First-principles data

An In atom (with a share of the trapped electrons; neighbours O at 2.08, 2.16 and 2.55 Å; nearest metal Zn at 2.50 Å; 3.32 Å from the defect) at an O vacancy holding one H (charge -1; as H on metal; the missing O was bonded to 3 In and 1 Zn; nearest metals Zn at 1.7 Å, In at 1.9 Å, In at 2.7 Å, Zn at 3.1 Å and In at 3.2 Å) in amorphous 5:1:6 indium-gallium-zinc oxide was studied in r2SCAN meta-GGA (remark: not checked against measurements; a learned potential made the glass; metals trap two of the electrons, and in HSE06 such forms are almost never as stable as charge +1; without the cell's charged background, about 0.2 eV higher per unit of positive charge; with the core hole its sign may differ), where its In 1s binding energy shift in the initial-state approximation, relative to the In mean in the pristine film equals 0.53 eV and its initial-state chemical shift of the In 1s XPS binding energy from the same atom's defect-free value equals 0.58 eV.
Within r2SCAN meta-GGA, an In atom (bonded to 5 O and 1 H; to 5 O without the defect; 2.32 Å from the defect) at an O vacancy holding one H (charge -1; as H on metal; the missing O was bonded to 4 In; nearest metals In at 1.7 Å, In at 2.3 Å, In at 2.4 Å, In at 2.7 Å and In at 3.2 Å) in amorphous indium gallium oxide with an atomic In:Ga ratio of 3:1 (remark: not checked against measurements; a learned potential made the glass; it may ionize in a larger cell; metals trap two of the electrons, and in HSE06 such forms are almost never as stable as charge +1; without the cell's charged background, about 0.2 eV higher per unit of positive charge; with the core hole its sign may differ) is found to have an In 1s binding energy shift in the initial-state approximation, relative to the In mean in the pristine film of -0.19 eV and an initial-state chemical shift of the In 1s XPS binding energy from the same atom's defect-free value of 0.07 eV.
An In atom (bonded to 6 O; 2.54 Å from the defect) at interstitial H (charge +1; as a hydroxyl; nearest metals In at 2.5 Å, In at 2.6 Å, In at 2.7 Å, In at 2.8 Å and In at 2.9 Å) in a-In2O3 was studied in r2SCAN meta-GGA (remark: not checked against measurements; a learned potential made the glass; without the cell's charged background, about 0.2 eV higher per unit of positive charge; with the core hole its sign may differ), where its In 1s binding energy shift in the initial-state approximation, relative to the In mean in the pristine film equals -0.29 eV and its initial-state chemical shift of the In 1s XPS binding energy from the same atom's defect-free value equals 0.09 eV.
Within r2SCAN meta-GGA, an In atom (with a share of the trapped electrons; neighbours O at 2.07, 2.19, 2.39, 2.43 and 2.49 Å; nearest metal Ga at 2.71 Å; 2.65 Å from the defect) at interstitial H (charge -1; as a hydroxyl; nearest metals Ga at 2.3 Å, Ga at 2.4 Å, In at 2.6 Å, In at 2.8 Å and Ga at 3.0 Å) in amorphous In-Ga oxide (In:Ga = 2:1) (remark: not checked against measurements; a learned potential made the glass; it may ionize in a larger cell; metals trap two of the electrons, and in HSE06 such forms are almost never as stable as charge +1; includes a lasting rearrangement of the glass; without the cell's charged background, about 0.2 eV higher per unit of positive charge; with the core hole its sign may differ) is found to have an In 1s binding energy shift in the initial-state approximation, relative to the In mean in the pristine film of 0.06 eV and an initial-state chemical shift of the In 1s XPS binding energy from the same atom's defect-free value of 0.30 eV.
An In atom (bonded to 6 O; 3.28 Å from the defect) at an O vacancy holding two H (charge +2; as one H on metal and a hydroxyl; the missing O was bonded to 2 In and 2 Ga; nearest metals Ga at 1.7 Å, In at 2.3 Å, In at 2.4 Å, Ga at 2.6 Å and In at 3.5 Å) in amorphous 3:2:1 indium-gallium-zinc oxide was studied in r2SCAN meta-GGA (remark: not checked against measurements; a learned potential made the glass; without the cell's charged background, about 0.2 eV higher per unit of positive charge; with the core hole its sign may differ), where its In 1s binding energy shift in the initial-state approximation, relative to the In mean in the pristine film equals -0.33 eV and its initial-state chemical shift of the In 1s XPS binding energy from the same atom's defect-free value equals 0.49 eV.
Within r2SCAN meta-GGA, an In atom (bonded to 6 O; 3.84 Å from the defect) at an O vacancy (charge +2; the missing O was bonded to 2 In and 2 Zn; nearest metals Zn at 2.3 Å, In at 2.4 Å, In at 2.4 Å, Zn at 2.7 Å and In at 3.8 Å) in amorphous In-Zn oxide (In:Zn = 5:1) (remark: not checked against measurements; a learned potential made the glass; without the cell's charged background, about 0.2 eV higher per unit of positive charge; with the core hole its sign may differ) is found to have an In 1s binding energy shift in the initial-state approximation, relative to the In mean in the pristine film of -0.63 eV and an initial-state chemical shift of the In 1s XPS binding energy from the same atom's defect-free value of 0.10 eV.
An In atom (bonded to 4 O and 1 H; to 5 O without the defect; 1.77 Å from the defect) at interstitial H (charge -1; as H on metal; nearest metals Ga at 1.7 Å, In at 1.8 Å, Zn at 3.0 Å, In at 3.0 Å and Zn at 3.1 Å) in amorphous 2:1:2 indium-gallium-zinc oxide was studied in r2SCAN meta-GGA (remark: not checked against measurements; a learned potential made the glass; usually not the lowest form at this charge; includes a lasting rearrangement of the glass; without the cell's charged background, about 0.2 eV higher per unit of positive charge; with the core hole its sign may differ), where its In 1s binding energy shift in the initial-state approximation, relative to the In mean in the pristine film equals 0.41 eV and its initial-state chemical shift of the In 1s XPS binding energy from the same atom's defect-free value equals 0.05 eV.
Within r2SCAN meta-GGA, an In atom (bonded to 6 O; 3.29 Å from the defect) at an O vacancy (charge +2; the missing O was bonded to 3 In and 1 Zn; nearest metals Zn at 2.0 Å, In at 2.4 Å, In at 2.5 Å, In at 2.6 Å and In at 3.3 Å) in amorphous indium zinc oxide with an atomic In:Zn ratio of 2:1 (remark: not checked against measurements; a learned potential made the glass; without the cell's charged background, about 0.2 eV higher per unit of positive charge; with the core hole its sign may differ) is found to have an In 1s binding energy shift in the initial-state approximation, relative to the In mean in the pristine film of 0.24 eV and an initial-state chemical shift of the In 1s XPS binding energy from the same atom's defect-free value of 0.37 eV.